First-principles data

amorphous Al2O3 with 7.2 OH per nm², surface O atom (bonded to Al, and to Si of the adsorbate; 0.1 Å below the adsorbate-free surface's top heavy atom) beside the adsorbed product of the step O-H* + SiMe3(NMe2) → O-SiMe3* + HNMe2, coverage 0.90 per nm² / r2SCAN+rVV10 (remark: one small patch, and a learned potential made the glass; the surface is metastable, as it has a lower form; the product may have lower forms) / length of the O–Al bond 1.70 angstrom / d(O–Si_ads) 1.62 angstrom